r2SCAN predicts that Cs4Se2Te3S (space group P1) has an energy of mixing from Cs2SeS2 and Cs2SeTe2 in the Cmc21 structure of 12.11 meV/atom.
HSE06 gives SnIn2MgAs4 (space group I-42m) a calculated widest gap near the Fermi level of 0.986 eV and a calculated gap between filled and empty levels of 0.986 eV.
r2SCAN predicts that C substituting for N in HfN (space group P63/mmc) (1 in 24) has a lattice constant a of 3.149 Å, a lattice constant c of 5.428 Å, a mean distance from the doped site to its 6 nearest neighbours of 2.260 Å and a change in volume per atom of 0.335 %.
r2SCAN predicts that a neutral vacant rubidium site (Va_Rb) (site 1 of 2) in YRb2CsI6 (space group R3) (30-atom cell) has a net spin moment of the cell of 1 μB and a largest spin moment on one atom of 0.100 μB.
PBEsol predicts that PbInBa2P (space group P2_1/m) has a bulk modulus of 20 GPa.
HISS gives a sheet of ZrSSe (space group P2/m) (2 layers) a mean electron effective mass of 0.41 m_e.
PBEsol predicts that the SnCo2U2(100) surface (space group P4/mbm) (3.6 Å film) has a work function of 3.01 eV.
HSE06 predicts that the Sn2Au2Sr(010) surface (space group P2_1/m) (9.2 Å film) (remark: doubtful: the cells may differ in a second way, such as a distortion that only some of them made, so their differences needn't come from the stated change) has a work function of 3.91 eV.
PET-OMat-S (machine-learned potential) gives Al3InAs2P2 (space group Pmm2) a shear modulus (Hill average) of 38.70 GPa, a Young's modulus (Hill average) of 97.75 GPa, an energy of mixing from InAl3As4 and InAl3P4 in the Pmm2 structure of 8.000 meV/atom, a Poisson's ratio (Hill average) of 0.263, a Vickers hardness (empirical estimate) of 5.844 GPa and a longitudinal speed of sound in a polycrystal of 5.771 km/s.
r2SCAN predicts that silver replacing magnesium (Ag_Mg) in PtScMg (space group P31m) (1 in 9) has a lattice constant a of 7.107 Å, a lattice constant c of 3.874 Å, a mean distance from the doped site to its 4 nearest neighbours of 2.777 Å and a change in volume per atom of -0.361 %.
PBEsol gives PbBeSb2 (space group I-42d) a formation energy of 0.15 eV/atom.
PBEsol gives Ti2MoAu (space group Fm-3m) a formation energy of -0.31 eV/atom.
PBEsol gives a neutral nitrogen self-interstitial (N_i) in AlB3N4 (space group P-43m) (32-atom cell) a net spin moment of the cell of 0.978 μB and a largest spin moment on one atom of 0.312 μB.
PBEsol predicts that copper replacing nickel (Cu_Ni) in Ni2Fe7 (space group P-3m1) (1 in 8) has a density of states within about 0.4 eV of the Fermi level of 1.091 states/eV per atom, a spin polarisation near the Fermi level of -41.63 %, a net spin moment of the cell of 76.06 μB and a largest spin moment on one atom of 2.680 μB.
HSE06 gives Li substituting for Pt in L12 TiPt3 (space group Pm-3m) (1 in 24) a substitution energy of 0.71 eV.
PBEsol predicts that the Cu2MgBa(11-20) surface (space group R-3m) (6.8 Å film) (remark: doubtful) has a density of states within about 0.2 eV of the Fermi level of 0.512 states/eV per atom.
r2SCAN gives Au7GaCa6 (space group P1) (middle pair) a shortest distance between the two Ga atoms of 4.031 Å.
r2SCAN+rVV10 predicts that tungsten replacing tantalum (W_Ta) in GaTa2C MAX phase (space group P6_3/mmc) (1 in 16) has a density of states within about 0.4 eV of the Fermi level of 0.342 states/eV per atom.
r2SCAN gives aluminum replacing gallium (Al_Ga) (5-fold site) in Ga3Zn4Ba2Ge (space group C222) (1 in 9) a density of states within about 0.4 eV of the Fermi level of 0.421 states/eV per atom.
HSE06 gives the Zn2La3(110) surface (space group I4/mmm) (7.9 Å film) a calculated band gap of 0.00 eV.
r2SCAN+rVV10 predicts that the Co2Ti3(110) surface (space group P4/mmm) (4.2 Å film) (remark: doubtful) has a work function of 4.16 eV.
r2SCAN gives Cd4Mg2Se3S2Te (space group Cm) a formation energy of -0.95 eV/atom.
r2SCAN+rVV10 predicts that the (110) surface of FeCu8 (space group I4/mmm) (10.7 Å film) (remark: not the ground state) has a density of states within about 0.2 eV of the Fermi level of 0.477 states/eV per atom, a spin polarisation near the Fermi level of -42.55 % and a largest spin moment on one atom of 3.109 μB.
PET-OMat-S (machine-learned potential) gives ZrHfGe2 (space group Pmc2_1) a volume of 18.8 Å³/atom.
PBEsol gives the (10-10) surface of Ba2MgF6 (space group P-3m1) (9.9 Å film) an ionization energy of 5.92 eV.
r2SCAN predicts that lanthanum replacing vanadium (La_V) in zircon VScO4 (25% La) has a mean distance from the doped site to its 4 nearest neighbours of 2.371 Å and a change in volume per atom of 11.39 %.
PET-OMAD-S (machine-learned potential) predicts that a neutral vacant sulfur site (Va_S) (site 3 of 5) in Pb10S9Se (space group C2/m) (40-atom cell, from the pure elements) has a formation energy of 2.19 eV.
PBEsol predicts that Co substituting for Pt (site 3 of 3) in Sr2CaPt4Ga3 (space group C222) (1 in 12) has a lattice constant a of 5.992 Å, a lattice constant b of 5.986 Å, a lattice constant c of 11.30 Å, a mean distance from the doped site to its 5 nearest neighbours of 2.555 Å and a change in volume per atom of -1.017 %.
vdW-DF2 gives MoWTa3 (space group C2/m) a density of states within about 0.2 eV of the Fermi level of 0.770 states/eV per atom.
r2SCAN predicts that Cu4Ti2HfSi4 (space group Imm2) has a density of 6.963 g/cm³, a mean distance to the nearest neighbour of 2.416 Å, a lattice constant a of 3.832 Å, a lattice constant b of 6.281 Å, a lattice constant c of 12.70 Å and a mean distance from Hf to its 6 nearest neighbours of 2.771 Å.
HSE06 gives phosphorus replacing sulfur (P_S) in MoSTe (space group P-6m2) (1 in 8) a calculated widest gap near the Fermi level of 0.281 eV and a calculated gap between filled and empty levels of 0.000 eV.
PBEsol+DMFT predicts that MnPd7 (space group Fm-3m) (remark: not the ground state) has a largest lasting moment of a d shell in the paramagnet of 4.161 μB and a largest instantaneous moment of a d shell of 4.231 μB.